Relaxed structures from a DFT study of an adatom of F on free-standing monolayer GeSe (puckered)

They can include metastable forms and reference structures, such as a clean host or a free molecule. Learned potentials proposed many of the starting structures, and made any amorphous part.

A slab (FGe50Se50, charge +2, net moment 1 μB), relaxed in r2SCAN+rVV10:
101
Lattice="18.8253 0 0 0 23.1651 0 0 0 19" pbc="T T F"
Ge 0.004 9.211 7.634
Ge 3.775 9.217 7.64
Ge 7.53 9.222 7.644
Ge 11.286 9.217 7.64
Ge 15.057 9.211 7.634
Ge 0.012 4.593 7.665
Ge 3.783 4.572 7.664
Ge 7.53 4.56 7.678
Ge 11.277 4.572 7.663
Ge 15.049 4.593 7.665
Se 1.891 7.481 7.736
Se 5.655 7.479 7.736
Se 9.406 7.48 7.736
Se 13.17 7.481 7.736
Se 16.943 7.474 7.734
Ge 0.007 13.837 7.747
Ge 15.054 13.837 7.747
Ge 0.067 0.072 7.844
Ge 14.995 0.071 7.843
Se 1.889 2.844 7.824
Se 5.65 2.827 7.846
Se 9.41 2.827 7.845
Se 13.172 2.843 7.822
Se 16.943 2.868 7.826
Se 1.899 12.122 7.831
Se 13.162 12.123 7.831
Se 16.943 12.113 7.815
Ge 3.777 13.864 7.775
Ge 7.53 13.89 7.788
Ge 11.284 13.865 7.775
Ge 0.027 18.419 7.781
Ge 15.034 18.419 7.78
Ge 7.53 23.128 7.812
Ge 3.801 23.156 7.818
Ge 11.26 23.155 7.816
Se 5.659 12.148 7.866
Se 9.402 12.148 7.866
Se 16.943 16.725 7.925
Ge 3.764 18.537 7.876
Ge 7.53 18.55 7.905
Ge 11.296 18.537 7.875
Se 16.943 21.483 7.943
Se 1.898 16.751 7.959
Se 5.639 16.818 8
Se 9.421 16.818 7.999
Se 13.163 16.751 7.959
Se 1.882 21.444 7.955
Se 5.651 21.393 7.965
Se 9.409 21.393 7.963
Se 13.179 21.444 7.953
Ge 16.944 20.377 10.036
Se 0.007 5.196 10.126
Se 3.771 5.196 10.122
Se 7.531 5.193 10.134
Se 11.29 5.196 10.12
Se 15.054 5.195 10.126
Se 0.003 9.759 10.117
Se 3.772 9.76 10.127
Se 7.531 9.757 10.133
Se 11.289 9.76 10.127
Se 15.058 9.759 10.118
Ge 1.892 6.933 10.201
Ge 5.652 6.93 10.201
Ge 9.409 6.93 10.2
Ge 13.169 6.932 10.201
Ge 16.943 6.93 10.2
Se 0.001 14.361 10.233
Se 15.06 14.361 10.233
Se 3.764 0.589 10.272
Se 7.531 0.578 10.266
Se 11.297 0.589 10.27
Se 0.014 0.652 10.264
Se 15.047 0.651 10.263
Ge 5.657 2.323 10.328
Ge 9.405 2.323 10.327
Ge 1.905 2.371 10.311
Ge 13.156 2.371 10.309
Ge 16.943 2.392 10.302
Ge 1.888 11.483 10.283
Ge 5.652 11.484 10.312
Ge 9.409 11.484 10.312
Ge 13.173 11.484 10.283
Ge 16.943 11.482 10.27
Se 3.768 14.402 10.261
Se 7.53 14.442 10.268
Se 11.293 14.402 10.261
Se 0.051 19.046 10.316
Se 15.01 19.048 10.315
Se 3.733 19.149 10.335
Se 11.328 19.149 10.334
Ge 1.878 16.087 10.42
Ge 13.183 16.087 10.419
Ge 16.943 16.069 10.4
Se 7.53 19.115 10.363
Ge 1.92 20.939 10.421
Ge 5.656 20.863 10.446
Ge 9.405 20.864 10.445
Ge 13.14 20.94 10.419
Ge 5.641 16.156 10.452
Ge 9.42 16.156 10.452
F 16.944 21.481 11.366

A slab (FGe50Se50, charge +1), relaxed in r2SCAN+rVV10:
101
Lattice="18.8253 0 0 0 23.1651 0 0 0 19" pbc="T T F"
Ge 0.01 4.597 7.722
Ge 3.78 4.58 7.722
Ge 7.53 4.571 7.738
Ge 11.28 4.581 7.722
Ge 15.051 4.598 7.722
Ge 0.005 9.194 7.685
Ge 3.776 9.199 7.69
Ge 7.53 9.203 7.693
Ge 11.284 9.199 7.69
Ge 15.056 9.194 7.685
Ge 0.005 13.81 7.683
Ge 3.771 13.843 7.706
Ge 11.29 13.843 7.706
Ge 15.056 13.81 7.683
Ge 7.53 13.873 7.716
Ge 0.025 18.426 7.682
Ge 15.036 18.425 7.682
Ge 3.802 0.001 7.766
Ge 11.258 0.001 7.767
Ge 0.067 0.081 7.803
Ge 14.993 0.081 7.803
Se 1.893 7.474 7.837
Se 5.655 7.469 7.839
Se 9.405 7.469 7.839
Se 13.168 7.474 7.837
Se 16.943 7.468 7.832
Se 1.896 12.105 7.832
Se 13.165 12.104 7.831
Se 16.943 12.093 7.821
Se 16.943 16.734 7.839
Ge 3.761 18.536 7.758
Ge 7.531 18.541 7.767
Ge 11.3 18.535 7.757
Ge 7.531 23.14 7.759
Se 5.649 2.84 7.887
Se 9.411 2.84 7.887
Se 1.886 2.851 7.872
Se 13.174 2.852 7.872
Se 16.943 2.875 7.878
Se 5.658 12.137 7.856
Se 9.403 12.137 7.856
Se 1.892 16.758 7.868
Se 5.634 16.817 7.895
Se 9.426 16.816 7.894
Se 13.169 16.756 7.867
Se 5.652 21.407 7.896
Se 9.41 21.406 7.899
Se 1.879 21.455 7.882
Se 13.182 21.455 7.884
Se 16.943 21.501 7.884
Ge 16.942 20.368 9.956
Se 0.004 9.784 10.144
Se 11.286 9.794 10.15
Se 15.057 9.784 10.144
Se 7.53 0.548 10.221
Se 0.013 0.606 10.231
Se 3.763 0.552 10.229
Se 11.298 0.553 10.229
Se 15.048 0.608 10.23
Se 0.007 5.182 10.175
Se 3.769 5.176 10.172
Se 7.53 5.172 10.189
Se 11.291 5.176 10.172
Se 15.054 5.183 10.175
Se 3.775 9.794 10.15
Se 7.53 9.793 10.153
Se 0 14.392 10.153
Se 3.767 14.433 10.174
Se 11.294 14.432 10.174
Se 15.062 14.392 10.153
Se 7.53 14.476 10.178
Se 0.055 19.039 10.216
Se 15.006 19.037 10.216
Se 3.736 19.141 10.219
Se 7.53 19.099 10.229
Se 11.326 19.139 10.218
Ge 1.902 2.324 10.344
Ge 13.158 2.326 10.344
Ge 16.944 2.344 10.34
Ge 1.893 6.912 10.301
Ge 5.651 6.905 10.303
Ge 9.409 6.905 10.304
Ge 13.168 6.912 10.301
Ge 16.943 6.911 10.297
Ge 1.887 11.509 10.292
Ge 5.653 11.518 10.312
Ge 9.408 11.518 10.311
Ge 13.174 11.509 10.292
Ge 16.943 11.502 10.286
Ge 1.878 16.113 10.322
Ge 13.183 16.112 10.322
Ge 16.943 16.096 10.308
Ge 5.639 16.185 10.343
Ge 9.422 16.185 10.343
Ge 1.925 20.928 10.334
Ge 13.135 20.928 10.335
Ge 5.655 2.284 10.352
Ge 9.405 2.285 10.351
Ge 5.66 20.845 10.357
Ge 9.401 20.844 10.359
F 16.941 21.438 11.318

A slab (FGe50Se50, net moment 1 μB), relaxed in r2SCAN+rVV10:
101
Lattice="18.8253 0 0 0 23.1651 0 0 0 19" pbc="T T F"
Se 16.943 21.46 7.247
Ge 0.018 23.102 7.265
Ge 15.043 23.102 7.265
Ge 15.065 4.577 7.448
Ge 18.821 4.577 7.448
Ge 3.76 23.088 7.412
Ge 7.53 23.122 7.44
Ge 11.301 23.088 7.413
Ge 3.753 4.592 7.473
Ge 7.53 4.59 7.467
Ge 11.308 4.592 7.473
Ge 0.001 9.235 7.505
Ge 3.768 9.227 7.51
Ge 7.53 9.224 7.517
Ge 11.292 9.227 7.51
Ge 15.059 9.235 7.505
Ge 0 13.868 7.523
Ge 3.756 13.876 7.527
Ge 7.53 13.881 7.533
Ge 11.305 13.876 7.528
Ge 15.06 13.868 7.523
Ge 3.769 18.501 7.492
Ge 7.53 18.471 7.481
Ge 11.292 18.501 7.493
Ge 15.081 18.546 7.542
Ge 18.805 18.546 7.541
Se 1.885 21.344 7.524
Se 13.176 21.344 7.525
Se 16.943 2.843 7.573
Se 1.88 2.859 7.589
Se 5.641 2.864 7.575
Se 9.42 2.864 7.575
Se 13.181 2.859 7.589
Se 1.883 7.504 7.631
Se 5.649 7.495 7.646
Se 9.411 7.495 7.646
Se 13.178 7.504 7.631
Se 16.943 7.51 7.625
Se 5.64 16.752 7.642
Se 9.42 16.752 7.643
Se 5.657 21.384 7.58
Se 9.404 21.384 7.581
Se 1.881 12.14 7.663
Se 13.18 12.14 7.663
Se 16.943 12.142 7.662
Se 5.643 12.154 7.661
Se 9.418 12.154 7.661
Se 1.858 16.808 7.655
Se 13.203 16.809 7.655
Se 16.943 16.796 7.658
Se 15.095 0.424 9.755
Se 18.792 0.424 9.755
Se 3.754 0.518 9.87
Se 11.307 0.518 9.871
Se 7.53 0.556 9.893
Se 7.53 5.143 9.932
Se 3.755 5.152 9.934
Se 11.305 5.152 9.934
Se 15.068 5.156 9.906
Se 18.818 5.156 9.906
Se 3.768 19.115 9.938
Se 7.53 19.089 9.927
Se 11.293 19.115 9.939
Ge 1.827 2.185 10.024
Ge 13.233 2.185 10.024
Ge 16.943 2.155 10.006
Ge 5.629 2.266 10.023
Ge 9.431 2.266 10.023
Se -0.001 9.808 9.965
Se 3.766 9.809 9.966
Se 7.53 9.821 9.969
Se 11.295 9.809 9.966
Se 15.062 9.808 9.965
Se -0.001 14.467 9.977
Se 3.754 14.473 9.98
Se 7.53 14.464 9.987
Se 11.307 14.473 9.98
Se 15.061 14.467 9.977
Se 0.015 19.117 10.016
Se 15.046 19.117 10.017
Ge 5.66 20.829 10.046
Ge 9.401 20.829 10.047
Ge 16.943 20.768 10.006
Ge 1.903 20.873 10.012
Ge 13.158 20.874 10.013
Ge 1.87 6.88 10.078
Ge 5.645 6.872 10.093
Ge 9.416 6.872 10.093
Ge 13.19 6.88 10.078
Ge 16.943 6.884 10.071
Ge 1.882 11.534 10.114
Ge 5.643 11.544 10.112
Ge 9.417 11.544 10.112
Ge 13.179 11.534 10.115
Ge 16.943 11.535 10.114
Ge 1.873 16.201 10.109
Ge 5.645 16.195 10.103
Ge 9.415 16.195 10.103
Ge 13.187 16.201 10.109
Ge 16.943 16.193 10.109
F 16.944 21.092 11.753

A slab (FGe50Se50, net moment 1 μB), relaxed in r2SCAN+rVV10:
101
Lattice="18.8253 0 0 0 23.1651 0 0 0 19" pbc="T T F"
Ge 3.76 9.199 7.441
Ge 7.53 9.198 7.432
Ge 11.3 9.2 7.442
Ge 3.766 13.871 7.421
Ge 7.53 13.859 7.406
Ge 11.294 13.871 7.421
Ge 15.067 9.216 7.463
Ge 18.819 9.216 7.463
Se 5.65 12.124 7.517
Se 9.411 12.124 7.517
Ge 0.006 13.907 7.497
Ge 15.054 13.907 7.497
Ge 7.53 18.55 7.549
Ge 7.53 4.546 7.553
Ge 15.075 4.512 7.555
Ge 18.81 4.512 7.555
Ge 3.743 4.552 7.56
Ge 11.317 4.552 7.56
Se 1.87 7.481 7.609
Se 5.642 7.468 7.591
Se 9.417 7.468 7.591
Se 13.19 7.481 7.609
Se 16.943 7.487 7.625
Se 1.873 12.152 7.569
Se 13.187 12.152 7.569
Se 16.943 12.18 7.596
Se 1.876 16.819 7.642
Se 5.641 16.824 7.62
Se 9.42 16.825 7.62
Se 13.185 16.82 7.643
Ge 3.748 18.557 7.573
Ge 11.313 18.558 7.574
Ge 15.107 18.556 7.618
Ge 18.779 18.555 7.616
Ge 3.719 23.109 7.647
Ge 7.53 23.141 7.613
Ge 11.34 23.11 7.646
Se 1.87 2.813 7.746
Se 5.632 2.832 7.723
Se 9.428 2.832 7.723
Se 13.189 2.814 7.746
Se 16.943 16.773 7.669
Se 5.639 21.412 7.73
Se 9.421 21.412 7.73
Se 16.942 21.503 7.714
Ge 15.121 23.121 7.721
Ge 18.764 23.12 7.721
Se 16.942 2.765 7.768
Se 1.824 21.385 7.769
Se 13.236 21.385 7.768
Se 0.001 9.838 9.911
Se 3.77 9.826 9.888
Se 7.53 9.824 9.876
Se 11.29 9.825 9.888
Se 15.06 9.838 9.911
Se 3.785 14.42 9.877
Se 7.53 14.431 9.872
Se 11.276 14.42 9.877
Se 3.761 5.214 9.994
Se 7.53 5.201 9.986
Se 11.298 5.214 9.994
Se 15.064 5.201 9.989
Se 18.821 5.201 9.988
Ge 1.891 11.561 10.021
Ge 5.65 11.56 9.976
Ge 9.41 11.56 9.976
Ge 13.169 11.561 10.021
Ge 16.943 11.568 10.043
Se 0.015 14.458 9.967
Se 15.046 14.458 9.967
Ge 5.649 16.155 10.048
Ge 9.411 16.155 10.049
Se 3.763 19.094 10.045
Se 7.53 19.068 10.021
Se 11.297 19.095 10.046
Se 3.749 0.534 10.099
Se 11.31 0.534 10.099
Se 7.53 0.553 10.07
Ge 1.873 6.935 10.077
Ge 5.648 6.938 10.062
Ge 9.412 6.938 10.062
Ge 13.187 6.935 10.077
Ge 16.943 6.928 10.09
Ge 1.913 16.183 10.092
Ge 13.148 16.183 10.093
Ge 16.943 16.172 10.106
Se 0.094 18.906 10.102
Se 14.967 18.907 10.103
Se 0.002 0.558 10.179
Se 15.057 0.558 10.179
Ge 1.865 2.279 10.231
Ge 5.631 2.269 10.191
Ge 9.429 2.269 10.191
Ge 13.194 2.279 10.231
Ge 1.821 20.779 10.228
Ge 5.652 20.805 10.18
Ge 9.408 20.805 10.18
Ge 13.239 20.781 10.228
Ge 16.942 2.268 10.264
F 16.945 21.352 11.237
Ge 16.944 19.617 11.594

A slab (FGe50Se50, net moment 1 μB), relaxed in r2SCAN+rVV10:
101
Lattice="18.8253 0 0 0 23.1651 0 0 0 19" pbc="T T F"
Ge 3.734 4.538 7.043
Ge 7.53 4.542 7.035
Ge 11.327 4.538 7.043
Ge 15.081 4.505 7.036
Ge 18.805 4.505 7.036
Ge 3.76 9.238 7.05
Ge 7.53 9.233 7.043
Ge 11.301 9.238 7.05
Se 16.943 21.329 6.975
Ge 15.064 9.25 7.062
Ge 18.822 9.25 7.062
Ge 15.099 22.986 7.097
Ge 18.788 22.986 7.097
Se 1.869 2.8 7.211
Se 5.634 2.821 7.186
Se 9.427 2.821 7.186
Se 13.192 2.8 7.211
Se 16.943 2.764 7.228
Se 1.875 7.511 7.161
Se 5.644 7.502 7.161
Se 9.417 7.502 7.161
Se 13.186 7.511 7.161
Se 16.943 7.517 7.164
Se 5.636 12.188 7.217
Se 9.425 12.188 7.217
Ge 3.747 13.927 7.171
Ge 7.53 13.917 7.164
Ge 11.314 13.927 7.171
Ge 15.068 13.944 7.206
Ge 18.818 13.944 7.206
Ge 7.53 18.484 7.22
Ge 3.73 23.04 7.157
Ge 11.331 23.04 7.158
Ge 7.53 23.098 7.157
Se 1.863 12.194 7.26
Se 13.198 12.194 7.26
Se 16.943 12.204 7.284
Se 5.64 16.762 7.335
Se 9.421 16.762 7.335
Ge 3.766 18.527 7.271
Ge 11.295 18.527 7.271
Se 1.865 21.28 7.316
Se 13.196 21.28 7.317
Se 5.652 21.365 7.328
Se 9.409 21.365 7.328
Se 1.845 16.864 7.379
Se 13.216 16.864 7.379
Se 16.943 16.885 7.425
Ge 15.101 18.657 7.465
Ge 18.785 18.657 7.465
Se 3.754 5.172 9.491
Se 7.53 5.162 9.486
Se 11.306 5.171 9.491
Se 15.068 5.176 9.479
Se 18.818 5.176 9.479
Se -0.001 9.806 9.53
Se 3.765 9.81 9.511
Se 7.53 9.819 9.5
Se 11.296 9.81 9.511
Se 15.062 9.806 9.53
Se 15.082 0.448 9.573
Se 18.804 0.448 9.573
Se 3.752 0.541 9.593
Se 11.308 0.541 9.593
Se 7.53 0.588 9.595
Ge 1.869 6.901 9.61
Ge 5.643 6.894 9.61
Ge 9.418 6.894 9.61
Ge 13.192 6.901 9.61
Ge 16.943 6.903 9.611
Se 3.762 14.441 9.635
Se 7.53 14.417 9.636
Se 11.299 14.441 9.635
Ge 1.827 2.219 9.681
Ge 13.234 2.219 9.681
Ge 16.943 2.178 9.706
Ge 5.624 2.295 9.655
Ge 9.437 2.295 9.655
Ge 1.88 11.535 9.694
Ge 5.644 11.546 9.657
Ge 9.417 11.546 9.657
Ge 13.181 11.535 9.695
Ge 16.943 11.533 9.714
Se 0.001 14.481 9.673
Se 15.06 14.481 9.673
Se 3.8 19.083 9.73
Se 7.53 19.07 9.676
Se 11.261 19.083 9.73
Ge 1.888 16.203 9.823
Ge 5.649 16.154 9.786
Ge 9.411 16.154 9.786
Ge 13.172 16.203 9.823
Ge 1.897 20.807 9.829
Ge 5.668 20.815 9.8
Ge 9.393 20.815 9.8
Ge 13.163 20.807 9.829
Ge 16.943 16.216 9.859
Se 0.054 19.044 9.925
Se 15.007 19.045 9.925
Ge 16.943 20.795 10.262
F 16.943 20.551 12.025

A slab (FGe50Se50, net moment 1 μB), relaxed in r2SCAN+rVV10:
101
Lattice="18.8253 0 0 0 23.1651 0 0 0 19" pbc="T T F"
Se 16.945 21.733 7.785
Ge 0.095 0.134 7.863
Ge 14.967 0.131 7.864
Ge 0.008 4.637 7.897
Ge 3.792 4.641 7.911
Ge 7.531 4.589 7.898
Ge 11.27 4.641 7.911
Ge 15.053 4.637 7.897
Ge 0.001 9.235 7.918
Ge 3.77 9.229 7.908
Ge 7.531 9.241 7.914
Ge 11.291 9.229 7.909
Ge 15.059 9.235 7.918
Ge 3.778 13.832 7.908
Ge 7.53 13.83 7.887
Ge 11.282 13.833 7.909
Ge 0.005 13.851 7.94
Ge 15.055 13.851 7.94
Ge 3.77 18.486 7.899
Ge 7.53 18.497 7.902
Ge 11.29 18.485 7.901
Ge 3.739 23.104 7.894
Ge 7.531 23.133 7.882
Ge 11.324 23.102 7.895
Se 1.905 2.931 8.03
Se 5.643 2.873 8.036
Se 9.419 2.873 8.036
Se 13.156 2.931 8.03
Se 16.943 2.904 8.017
Se 1.883 7.506 8.042
Se 5.654 7.509 8.038
Se 9.407 7.509 8.038
Se 13.178 7.507 8.042
Se 16.943 7.51 8.05
Se 1.887 12.119 8.05
Se 5.654 12.101 8.031
Se 9.407 12.101 8.031
Se 1.91 16.704 8.02
Se 13.151 16.704 8.021
Se 5.65 16.766 8.042
Se 9.41 16.765 8.043
Ge 0.036 18.406 7.988
Ge 15.024 18.407 7.992
Se 5.645 21.399 8.018
Se 9.416 21.398 8.019
Se 13.174 12.119 8.05
Se 16.943 12.131 8.061
Se 16.943 16.695 8.1
Se 1.836 21.396 8.057
Se 13.225 21.393 8.061
Ge 16.941 20.233 9.88
Se 7.531 0.544 10.337
Se 0.011 0.62 10.319
Se 3.753 0.555 10.34
Se 11.309 0.554 10.341
Se 15.051 0.619 10.32
Se 7.53 14.43 10.343
Se 0.003 5.195 10.36
Se 3.779 5.207 10.369
Se 7.531 5.184 10.353
Se 11.283 5.207 10.369
Se 15.058 5.195 10.36
Se 0.003 9.814 10.376
Se 3.771 9.805 10.367
Se 7.53 9.81 10.373
Se 11.289 9.805 10.368
Se 15.058 9.814 10.377
Se 0.022 14.416 10.403
Se 3.794 14.41 10.365
Se 11.265 14.409 10.366
Se 15.039 14.416 10.403
Se 3.779 19.097 10.351
Se 7.53 19.094 10.351
Se 11.28 19.096 10.352
Ge 1.891 2.322 10.486
Ge 5.643 2.269 10.485
Ge 9.418 2.268 10.485
Ge 13.171 2.321 10.487
Ge 16.943 2.332 10.476
Ge 1.888 6.923 10.499
Ge 5.664 6.926 10.496
Ge 9.397 6.925 10.496
Ge 13.173 6.923 10.499
Ge 16.943 6.918 10.505
Ge 1.893 11.534 10.507
Ge 5.649 11.536 10.495
Ge 9.411 11.536 10.495
Ge 13.168 11.534 10.508
Ge 16.943 11.537 10.515
Ge 1.911 16.146 10.482
Ge 13.149 16.146 10.483
Ge 5.656 16.155 10.496
Ge 9.404 16.154 10.496
Se 0.155 18.902 10.494
Se 14.904 18.898 10.5
Ge 1.898 20.815 10.518
Ge 5.657 20.828 10.474
Ge 9.403 20.827 10.475
Ge 13.162 20.811 10.521
Ge 16.943 16.118 10.553
F 16.943 21.374 11.215

A slab (FGe50Se50, charge +1), relaxed in HSE06:
101
Lattice="18.9911 0 0 0 23.0254 0 0 0 19" pbc="T T F"
Ge 3.833 0.028 7.742
Ge 11.36 0.028 7.741
Ge 0.011 4.597 7.71
Ge 3.817 4.57 7.7
Ge 7.596 4.554 7.714
Ge 11.376 4.57 7.7
Ge 15.181 4.597 7.71
Ge 0.004 9.15 7.685
Ge 3.81 9.155 7.684
Ge 7.596 9.158 7.682
Ge 11.383 9.155 7.684
Ge 15.188 9.151 7.686
Ge 0.005 13.73 7.68
Ge 15.188 13.73 7.68
Ge 3.804 13.765 7.696
Ge 7.596 13.797 7.704
Ge 11.389 13.765 7.697
Ge 0.021 18.318 7.662
Ge 15.171 18.318 7.663
Ge 3.792 18.443 7.738
Ge 11.401 18.443 7.738
Ge 7.597 18.454 7.749
Ge 7.596 23.02 7.726
Ge 0.067 0.118 7.796
Ge 15.126 0.117 7.795
Se 1.903 2.842 7.825
Se 5.698 2.82 7.842
Se 9.494 2.82 7.841
Se 13.29 2.842 7.825
Se 17.092 2.874 7.837
Se 1.909 7.427 7.81
Se 5.706 7.422 7.806
Se 9.487 7.422 7.806
Se 13.283 7.427 7.81
Se 17.092 7.419 7.81
Se 1.914 12.023 7.814
Se 13.279 12.023 7.814
Se 17.092 12.011 7.807
Se 5.709 12.06 7.835
Se 9.484 12.06 7.835
Se 17.092 16.622 7.816
Se 1.908 16.656 7.849
Se 13.285 16.656 7.849
Se 1.891 21.345 7.844
Se 5.698 21.285 7.844
Se 9.495 21.285 7.843
Se 13.302 21.345 7.843
Se 5.683 16.726 7.866
Se 9.511 16.726 7.866
Se 17.092 21.385 7.897
Ge 17.093 20.242 9.958
Se 0.006 9.717 10.146
Se 3.811 9.726 10.146
Se 7.596 9.725 10.145
Se 11.382 9.726 10.147
Se 15.187 9.717 10.146
Se 0.001 14.298 10.148
Se 15.192 14.298 10.148
Se 7.596 0.541 10.191
Se 0.02 0.641 10.221
Se 3.794 0.551 10.207
Se 11.398 0.551 10.206
Se 15.172 0.639 10.221
Se 0.009 5.147 10.168
Se 3.806 5.14 10.154
Se 7.596 5.131 10.169
Se 11.386 5.14 10.154
Se 15.183 5.147 10.168
Se 3.803 14.345 10.163
Se 11.39 14.346 10.163
Se 7.597 14.396 10.163
Se 0.05 18.927 10.19
Se 15.144 18.928 10.19
Se 3.767 19.046 10.195
Se 7.597 19.005 10.207
Se 11.426 19.047 10.195
Ge 1.928 2.347 10.301
Ge 5.707 2.281 10.307
Ge 9.485 2.282 10.307
Ge 13.265 2.346 10.301
Ge 17.091 2.375 10.303
Ge 1.914 6.879 10.274
Ge 5.704 6.871 10.27
Ge 9.489 6.871 10.27
Ge 13.278 6.879 10.274
Ge 17.092 6.878 10.274
Ge 1.906 11.444 10.275
Ge 13.287 11.444 10.275
Ge 17.092 11.438 10.272
Ge 5.704 11.454 10.292
Ge 9.488 11.454 10.292
Ge 1.896 16.021 10.304
Ge 13.297 16.021 10.304
Ge 17.092 16.004 10.286
Ge 5.69 16.107 10.314
Ge 9.503 16.107 10.314
Ge 1.946 20.836 10.294
Ge 5.709 20.754 10.308
Ge 9.484 20.754 10.307
Ge 13.247 20.837 10.293
F 17.094 21.282 11.338

A slab (FGe50Se50, net moment 1 μB), relaxed in HSE06:
101
Lattice="18.9911 0 0 0 23.0254 0 0 0 19" pbc="T T F"
Se 17.092 21.328 7.301
Ge 0.013 22.98 7.263
Ge 15.179 22.98 7.262
Ge 0 4.562 7.391
Ge 3.792 4.568 7.41
Ge 7.596 4.558 7.407
Ge 11.401 4.567 7.41
Ge 15.193 4.562 7.391
Ge 0.002 9.183 7.432
Ge 3.803 9.176 7.435
Ge 7.596 9.174 7.438
Ge 11.39 9.176 7.434
Ge 15.191 9.183 7.432
Ge 3.797 18.405 7.446
Ge 7.596 18.383 7.436
Ge 11.395 18.405 7.445
Ge 3.79 22.959 7.378
Ge 7.596 22.988 7.395
Ge 11.403 22.959 7.377
Se 1.899 2.838 7.52
Se 5.691 2.831 7.509
Se 9.502 2.831 7.509
Se 13.294 2.838 7.519
Se 17.092 2.83 7.499
Se 1.901 7.451 7.541
Se 13.292 7.451 7.541
Se 17.092 7.455 7.537
Ge 0.001 13.788 7.455
Ge 3.793 13.796 7.454
Ge 7.596 13.804 7.458
Ge 11.399 13.796 7.454
Ge 15.191 13.788 7.454
Ge 15.208 18.424 7.483
Ge 18.976 18.425 7.483
Se 1.895 21.215 7.483
Se 5.703 21.249 7.517
Se 9.49 21.249 7.517
Se 13.298 21.215 7.482
Se 5.7 7.443 7.552
Se 9.492 7.443 7.552
Se 1.9 12.059 7.569
Se 5.695 12.073 7.568
Se 9.497 12.073 7.567
Se 13.293 12.059 7.569
Se 17.092 12.061 7.568
Se 1.88 16.694 7.584
Se 5.69 16.659 7.568
Se 9.503 16.659 7.568
Se 13.312 16.694 7.583
Se 17.092 16.675 7.582
Se 15.217 0.459 9.737
Se 18.967 0.459 9.737
Se 3.786 0.512 9.834
Se 7.596 0.54 9.85
Se 11.407 0.512 9.834
Se 15.198 5.127 9.848
Se 18.986 5.127 9.848
Ge 17.092 2.191 9.939
Se 3.793 5.123 9.869
Se 7.596 5.11 9.867
Se 11.4 5.123 9.868
Se 0 9.741 9.891
Se 3.801 9.742 9.891
Se 11.392 9.742 9.891
Se 15.193 9.741 9.891
Se 7.596 9.752 9.892
Se 0.001 14.358 9.912
Se 3.793 14.369 9.91
Se 7.596 14.369 9.914
Se 11.4 14.369 9.909
Se 15.191 14.358 9.912
Se 3.798 18.996 9.895
Se 7.596 18.973 9.886
Se 11.395 18.996 9.894
Ge 1.857 2.207 9.963
Ge 13.336 2.207 9.962
Ge 5.682 2.257 9.961
Ge 9.51 2.257 9.96
Ge 5.697 6.845 10.003
Ge 9.496 6.844 10.002
Ge 1.891 6.854 9.991
Ge 13.301 6.853 9.991
Ge 17.092 6.857 9.987
Ge 1.9 11.469 10.021
Ge 5.695 11.478 10.019
Ge 9.498 11.478 10.019
Ge 13.293 11.469 10.02
Ge 17.092 11.468 10.021
Ge 1.894 16.092 10.036
Ge 5.695 16.1 10.024
Ge 9.498 16.1 10.024
Ge 13.299 16.092 10.036
Ge 17.092 16.085 10.034
Se 0.024 18.962 9.967
Se 15.167 18.961 9.967
Ge 17.091 20.57 9.992
Ge 5.707 20.715 9.984
Ge 9.486 20.715 9.983
Ge 1.915 20.752 9.965
Ge 13.277 20.752 9.964
F 17.092 20.892 11.738

A slab (FGe50Se50, charge -1), relaxed in r2SCAN+rVV10:
101
Lattice="18.8253 0 0 0 23.1651 0 0 0 19" pbc="T T F"
Ge 3.744 4.575 7.013
Ge 7.53 4.566 7.008
Ge 11.316 4.575 7.014
Ge 15.072 4.557 6.999
Ge 18.813 4.557 6.998
Ge 3.756 9.249 7.023
Ge 11.304 9.249 7.024
Ge 7.53 9.25 7.025
Ge 15.066 9.257 7.027
Ge 18.819 9.257 7.026
Se 16.943 21.329 7.005
Ge 15.117 22.998 6.975
Ge 18.768 22.999 6.974
Se 16.943 2.83 7.141
Se 1.871 7.524 7.144
Se 5.643 7.522 7.144
Se 9.418 7.522 7.145
Se 13.189 7.524 7.145
Se 16.943 7.528 7.147
Ge -0.001 13.943 7.117
Ge 3.761 13.904 7.083
Ge 7.531 13.877 7.079
Ge 11.3 13.905 7.086
Ge 15.061 13.944 7.119
Ge 3.774 18.499 7.131
Ge 7.531 18.477 7.116
Ge 11.287 18.5 7.136
Ge 3.717 23.055 7.072
Ge 7.531 23.113 7.075
Ge 11.345 23.055 7.075
Se 1.876 2.851 7.16
Se 5.636 2.851 7.16
Se 9.425 2.851 7.161
Se 13.184 2.851 7.161
Se 1.867 12.187 7.198
Se 5.64 12.152 7.17
Se 9.421 12.152 7.172
Se 13.193 12.188 7.201
Se 16.942 12.209 7.216
Se 1.872 21.302 7.238
Se 13.189 21.301 7.243
Se 5.651 21.386 7.23
Se 9.41 21.386 7.233
Se 1.879 16.818 7.257
Se 5.658 16.752 7.251
Se 9.404 16.753 7.254
Se 13.182 16.819 7.263
Se 16.942 16.843 7.287
Ge 15.092 18.617 7.259
Ge 18.794 18.615 7.253
Se 18.817 5.186 9.45
Se 3.748 0.547 9.508
Se 11.313 0.547 9.51
Se 15.078 0.499 9.462
Se 18.808 0.499 9.461
Se 7.53 0.578 9.516
Se 3.757 5.196 9.459
Se 7.53 5.19 9.452
Se 11.303 5.196 9.46
Se 15.068 5.186 9.45
Se 3.755 9.824 9.476
Se 7.53 9.825 9.477
Se 11.305 9.824 9.478
Se 15.066 9.835 9.483
Se 18.82 9.835 9.482
Se 3.772 14.434 9.538
Se 7.53 14.402 9.543
Se 11.289 14.435 9.542
Ge 1.824 2.235 9.62
Ge 13.237 2.236 9.622
Ge 16.943 2.21 9.611
Ge 5.621 2.283 9.619
Ge 9.439 2.283 9.62
Ge 1.866 6.912 9.593
Ge 5.642 6.915 9.592
Ge 9.417 6.915 9.593
Ge 13.194 6.912 9.594
Ge 16.943 6.909 9.596
Ge 1.878 11.558 9.637
Ge 5.642 11.551 9.615
Ge 9.418 11.551 9.617
Ge 13.182 11.558 9.639
Ge 16.943 11.565 9.649
Se 0.006 14.494 9.573
Se 15.055 14.494 9.575
Se 3.797 19.079 9.587
Se 7.53 19.084 9.565
Se 11.264 19.08 9.592
Ge 5.657 16.143 9.694
Ge 9.403 16.143 9.696
Ge 1.902 16.209 9.7
Ge 13.159 16.209 9.704
Ge 16.943 16.238 9.723
Se 0.056 18.995 9.723
Se 15.007 18.996 9.73
Ge 1.873 20.777 9.719
Ge 5.655 20.815 9.69
Ge 9.405 20.815 9.692
Ge 13.189 20.777 9.723
Ge 16.946 20.659 10.328
F 16.953 20.08 12.026
